r2SCAN run on KGeSb in P6_3mc finished: effective mass of electrons = 0.08 m_e
r2SCAN run on Li4SrSb2 in R-3m finished: effective mass of electrons = 0.38 m_e